Q: What does RPBE give for a single Zn adatom at an A step (with a square microfacet) of Os(0001) (remark: the same calculation in r2SCAN+rVV10 missed its lab check on barriers)?
A: The upper-terrace surface diffusion activation energy, hop mechanism is 0.068 eV, the hopping activation energy along the base of the step is 0.479 eV and the saddle-point energy for hopping down the step relative to the terrace-diffusion saddle point is -0.098 eV.

Task: estimate the DFT (PBEsol) result for a single W adatom at an A step (with a square microfacet) of Ag(111) (remark: the same calculation in r2SCAN+rVV10 missed its lab check on barriers; the adatom is metastable, as it's lower once it enters or rearranges the surface).
Answer: upper-terrace surface diffusion activation energy, hop mechanism 0.053 eV, hopping activation energy along the base of the step 0.493 eV, interlayer hopping barrier E_a, upper step edge → lower terrace 0.658 eV, saddle-point energy for hopping down the step relative to the terrace-diffusion saddle point 0.606 eV, exchange barrier for interlayer transport down the step, measured from the upper-edge site 0.032 eV and step-edge (Ehrlich–Schwoebel) barrier for interlayer exchange, descent saddle minus terrace saddle -0.020 eV

Q: What does RPBE give for an individual Ir adatom at the Zr(0001) B-step with triangular microfacets (remark: the same calculation in r2SCAN+rVV10 missed its lab check on barriers; the program warned about an electronic state; the slab's magnetism may be an artefact)?
A: The upper-terrace surface diffusion activation energy, hop mechanism is 0.349 eV, the hopping activation energy along the base of the step is 0.115 eV, the interlayer hopping barrier E_a, upper step edge → lower terrace is 1.792 eV, the saddle-point energy for hopping down the step relative to the terrace-diffusion saddle point is 1.366 eV, the exchange barrier for interlayer transport down the step, measured from the upper-edge site is 0.407 eV and the step-edge (Ehrlich–Schwoebel) barrier for interlayer exchange, descent saddle minus terrace saddle is -0.018 eV.

Q: What does r2SCAN+rVV10 give for a single Sb adatom at an A step (with a square microfacet) of Hf(0001) (remark: this method missed its lab check on barriers; the program warned about an electronic state; the slab's magnetism may be an artefact)?
A: The upper-terrace surface diffusion activation energy, hop mechanism is 0.063 eV, the hopping activation energy along the base of the step is 0.285 eV, the saddle-point energy for hopping down the step relative to the terrace-diffusion saddle point is 0.796 eV, the exchange barrier for interlayer transport down the step, measured from the upper-edge site is 0.413 eV and the step-edge (Ehrlich–Schwoebel) barrier for interlayer exchange, descent saddle minus terrace saddle is 0.341 eV.

Q: What does r2SCAN+rVV10 give for a single Bi adatom at an A step (with a square microfacet) of Zn(0001) (remark: this method missed its lab check on barriers)?
A: The upper-terrace surface diffusion activation energy, hop mechanism is 0.099 eV, the hopping activation energy along the base of the step is 0.489 eV, the interlayer hopping barrier E_a, upper step edge → lower terrace is 0.054 eV, the saddle-point energy for hopping down the step relative to the terrace-diffusion saddle point is -0.045 eV, the exchange barrier for interlayer transport down the step, measured from the upper-edge site is 0.054 eV and the step-edge (Ehrlich–Schwoebel) barrier for interlayer exchange, descent saddle minus terrace saddle is -0.045 eV.

Q: What does DFT (PBEsol) give for a single Bi adatom at a B step (with a triangular microfacet) of Ti(0001) (remark: the same calculation in r2SCAN+rVV10 missed its lab check on barriers; the program warned about an electronic state)?
A: The upper-terrace surface diffusion activation energy, hop mechanism is 0.049 eV, the interlayer hopping barrier E_a, upper step edge → lower terrace is 0.928 eV, the saddle-point energy for hopping down the step relative to the terrace-diffusion saddle point is 0.933 eV, the exchange barrier for interlayer transport down the step, measured from the upper-edge site is 0.023 eV and the step-edge (Ehrlich–Schwoebel) barrier for interlayer exchange, descent saddle minus terrace saddle is 0.028 eV.

Q: What does RPBE give for an individual W adatom at the Ir(111) B-step with triangular microfacets (remark: the same calculation in r2SCAN+rVV10 missed its lab check on barriers; the search for paths was incomplete; the adatom is metastable, as it's lower once it enters or rearranges the surface; a saddle lies slightly off the traced path)?
A: The upper-terrace surface diffusion activation energy, hop mechanism is 0.638 eV, the hopping activation energy along the base of the step is 0.850 eV, the interlayer hopping barrier E_a, upper step edge → lower terrace is 0.583 eV, the saddle-point energy for hopping down the step relative to the terrace-diffusion saddle point is 0.229 eV, the exchange barrier for interlayer transport down the step, measured from the upper-edge site is 0.395 eV and the step-edge (Ehrlich–Schwoebel) barrier for interlayer exchange, descent saddle minus terrace saddle is 0.040 eV.